{"formula": "tetragonal Ti₅Se₄", "sg": "I4/m", "case": "substitutional carbon on the selenium site, 1 in every 12 substituted", "xc": "r²SCAN+rVV10", "average DOS within approximately ±0.4 eV of the Fermi level [states/eV per atom]": 0.754}
{"formula": "hexagonal Y₃PtAl₃Ge₂", "sg": "P6̄2m", "xc": "HISS+SOC", "average DOS within approximately ±0.4 eV of the Fermi level [states/eV per atom]": 0.322}
{"formula": "trigonal Pd₂In₃", "sg": "P3̄m1", "xc": "r²SCAN+SOC", "average DOS within approximately ±0.4 eV of the Fermi level [states/eV per atom]": 0.270}
{"formula": "orthorhombic Sn₄As₃Se", "sg": "Cmmm", "xc": "optB88-vdW", "average DOS within approximately ±0.4 eV of the Fermi level [states/eV per atom]": 0.452}
{"formula": "tetragonal Au₂AgSn", "sg": "P4/mmm", "case": "substitutional palladium on the silver site, 1 in every 8 substituted", "xc": "HSEsol", "average DOS within approximately ±0.4 eV of the Fermi level [states/eV per atom]": 0.249}
{"formula": "9R-BaRuO₃", "case": "substitutional indium on the ruthenium site (site 1 of 2), 1 in every 6 substituted", "xc": "DFT (LDA)", "average DOS within approximately ±0.4 eV of the Fermi level [states/eV per atom]": 0.575}
{"formula": "rhombohedral Zr₂Ti₂VN₅", "sg": "R3̄m", "case": "substitutional sodium on the zirconium site, 1 in every 8 substituted", "xc": "DFT (PBEsol)", "remark": "doubtful: the cells may differ in a second way, such as a distortion that only some of them made, so their differences needn't come from the stated change", "average DOS within approximately ±0.4 eV of the Fermi level [states/eV per atom]": 0.421}
{"formula": "cubic Co₃Sn₇", "sg": "Im3̄m", "xc": "TPSS", "average DOS within approximately ±0.4 eV of the Fermi level [states/eV per atom]": 0.468}
{"formula": "tetragonal La₂PdNi₄Sb₃", "sg": "P4̄m2", "case": "neutral missing antimony atom (5-fold site), 30-atom host supercell", "xc": "DFT (r2SCAN)", "average DOS within approximately ±0.4 eV of the Fermi level [states/eV per atom]": 0.701}
{"formula": "θ-Al₂Cu", "sg": "I4/mcm", "case": "substitutional niobium on the copper site, doped with 25% niobium", "xc": "vdW-DF2", "average DOS within approximately ±0.4 eV of the Fermi level [states/eV per atom]": 0.412}
{"formula": "L12 TaRh₃", "case": "substitutional iron on the tantalum site, 1 in every 8 substituted", "xc": "hybrid DFT (HSE06)", "average DOS within approximately ±0.4 eV of the Fermi level [states/eV per atom]": 0.392, "degree of spin polarisation around EF [%]": 5.00, "total magnetic moment per cell [μB]": 4.619, "maximum spin magnetic moment on a single atom [μB]": 3.858}
{"formula": "tetragonal MgLa₂Au₃Ga₄", "sg": "P4̄m2", "case": "neutral carbon in an interstitial position, 30-atom host supercell", "xc": "hybrid DFT (HSE06)", "average DOS within approximately ±0.4 eV of the Fermi level [states/eV per atom]": 0.348}
{"formula": "hexagonal Fe₁₁Co", "sg": "P6̄m2", "case": "substitutional aluminum on the iron site (site 6 of 6), doped with 9.09% aluminum", "xc": "DFT (r2SCAN)", "average DOS within approximately ±0.4 eV of the Fermi level [states/eV per atom]": 0.920, "degree of spin polarisation around EF [%]": -68.33, "total magnetic moment per cell [μB]": 29.26, "maximum spin magnetic moment on a single atom [μB]": 2.935}
{"formula": "K3ZnF6", "sg": "I4/m", "case": "neutral Li interstitial, 30-atom cell", "xc": "HISS", "average DOS within approximately ±0.4 eV of the Fermi level [states/eV per atom]": 0.339}
{"formula": "Zr2CuAs4", "sg": "P-4m2", "case": "neutral As vacancy (site 2 of 3), 28-atom cell", "xc": "DFT (LDA)", "average DOS within approximately ±0.4 eV of the Fermi level [states/eV per atom]": 0.278}
{"formula": "L12 PdCu₃", "sg": "Pm3̄m", "case": "substitutional lithium on the palladium site, 1 in every 8 substituted", "xc": "DFT (PBEsol)", "average DOS within approximately ±0.4 eV of the Fermi level [states/eV per atom]": 0.343}
{"formula": "tetragonal ScRh₂CoC", "sg": "P4/mmm", "case": "substitutional nickel on the cobalt site, 1 in every 6 substituted", "xc": "DFT (r2SCAN)", "average DOS within approximately ±0.4 eV of the Fermi level [states/eV per atom]": 0.374}
{"formula": "trigonal Ag₂Cu₃Al₂", "sg": "P3m1", "case": "substitutional indium on the aluminum site (site 3 of 4), doped with 6.25% indium", "xc": "DFT (PBEsol)", "average DOS within approximately ±0.4 eV of the Fermi level [states/eV per atom]": 0.257}
{"formula": "triclinic Rb₄Fe₂S₅", "sg": "P1̄", "case": "neutral missing rubidium atom (next to 6 S), 44-atom host supercell", "xc": "DFT (PBEsol)", "remark": "not the ground state", "average DOS within approximately ±0.4 eV of the Fermi level [states/eV per atom]": 0.496, "degree of spin polarisation around EF [%]": 15.50, "total magnetic moment per cell [μB]": 22.88, "maximum spin magnetic moment on a single atom [μB]": 2.834}
{"formula": "trigonal La₂Cu₆Al", "sg": "P3̄m1", "xc": "DFT (r2SCAN)", "average DOS within approximately ±0.4 eV of the Fermi level [states/eV per atom]": 0.519}
{"formula": "trigonal Mo₂Zn₉Al₃", "sg": "P3̄m1", "xc": "vdW-DF-cx", "average DOS within approximately ±0.4 eV of the Fermi level [states/eV per atom]": 0.273}
{"formula": "Ta3Sn", "sg": "Pm-3n", "case": "Ni substituting for Sn, 1 in 8", "xc": "GAM", "average DOS within approximately ±0.4 eV of the Fermi level [states/eV per atom]": 1.035}
{"formula": "B1 ZrN", "case": "substitutional yttrium on the zirconium site, 1 in every 16 substituted", "xc": "r²SCAN+D3(BJ)-ATM", "average DOS within approximately ±0.4 eV of the Fermi level [states/eV per atom]": 0.307}
{"formula": "orthorhombic Sc₅Sb₄Bi", "sg": "Immm", "case": "substitutional tin on the antimony site (site 2 of 2), doped with 25% tin", "xc": "WC", "average DOS within approximately ±0.4 eV of the Fermi level [states/eV per atom]": 0.365}